r²SCAN + T-matrix and Boltzmann transport gives P on N's site in wurtzite InN in P63mc (neutral, 1e20 defects/cm³) (remark: this method missed its lab check) a mean phonon-defect scattering rate from the force-constant change alone (0.5 THz) of 0.0086 ns⁻¹, a mean phonon-defect scattering rate from the force-constant change alone (1 THz) of 0.20 ns⁻¹, a mean phonon-defect scattering rate from the force-constant change alone (1.5 THz) of 2.0 ns⁻¹, a mean phonon-defect scattering rate from the force-constant change alone (2 THz) of 20 ns⁻¹, a mean phonon-defect scattering rate from the force-constant change alone (3 THz) of 44 ns⁻¹ and a mean phonon-defect scattering rate from the force-constant change alone (4 THz) of 32 ns⁻¹.

ωB97M-V//ωB97X-D3(BJ) predicts that gaseous (CH2SiH2)2 (name: 1,3-disilacyclobutane) has a change in the cation's energy on relaxing from the neutral's geometry of -0.60 eV.

r²SCAN+rVV10 predicts that a Si atom (bonded to 3 H and Cl) of intact adsorbed SiH3Cl on (2×2)-O/Ru(0001) (0.25 ML, hcp hollow) (surface coverage 0.99 nm⁻²) (remark: at best metastable, as a reacted form is lower) has a shortest bond length Si-H of 1.47 Å, a longest bond length Si-H of 1.48 Å, a bond length Si-Cl of 2.11 Å and a height above the adsorbate-free surface's top heavy atom of 2.4 Å.

r²SCAN predicts that an interstitial N₂ molecule in a-InZnO with In:Zn = 2:1 (charge 0, incorporated as molecular N₂, both N ends free of metal bonds) (remark: a learned potential made the glass) has a N-N bond length of 1.094 Å, a highest harmonic wavenumber of the defect's atoms, with the host held of 2383 cm-1 and a mean Bader charge of that N of -0.04 e.